First-principles data

Al4GaAs2Sb3 (I-4m2), Zn_Ga, substitution level 1/5
functional: r2SCAN+SOC
remark: doubtful: it includes the strain energy of another functional's geometry
energy of substitution: 0.59 eV

Ca-Pd-Ga compound CaPd2Ga3 (P6/mmm), Y_Ca, substitution level 1/6
functional: HSE06
energy of substitution: -0.83 eV

cesium tin antimonide CsSnSb (P3m1), Se_Sb, substitution level 1/9
functional: MACE-MPA-0 (machine-learned potential)
energy of substitution: -0.72 eV

SnB2TiO6 (R-3), Bi_Ti, substitution level 1/4
functional: BEEF-vdW
remark: doubtful: it includes the strain energy of another functional's geometry
energy of substitution: 6.30 eV

Sr2MgAu4Si3 (P-4m2), Ge substituting for Si (4-fold site), 1 in 12
functional: r2SCAN+rVV10
energy of substitution: -0.16 eV

Cu2ZnGeTe4 (I-42m), Co substituting for Zn, 1 in 4
functional: HSE06
remark: doubtful: it includes the strain energy of another functional's geometry
energy of substitution: 0.27 eV

sodium tungsten phosphide Na6WP4 (P63mc), As_P (7-fold site), substitution level 1/16
functional: SevenNet-0 (machine-learned potential)
energy of substitution: 0.05 eV

Al3In3PAs5 (P1), Sn_P, substitution level 1/4
functional: r2SCAN
energy of substitution: 2.21 eV

Lu2Si2O7 (C2/m), Rh substituting for Si, 1 in 6
functional: PBEsol
energy of substitution: 9.18 eV

Mg-Au-Al compound MgAu5Al (P4/mmm), Cu_Au (12-fold site), substitution level 1/20
functional: mBEEF
remark: doubtful: it includes the strain energy of another functional's geometry
energy of substitution: 0.32 eV

CuAg2PS4 (I-4), As_P, substitution level 1/4
functional: PET-MAD-S 1.6 (machine-learned potential)
energy of substitution: 0.85 eV

rock salt gallium telluride, Ni_Ga, substitution level 1/16
functional: MACE-MPA-0 (machine-learned potential)
energy of substitution: 0.69 eV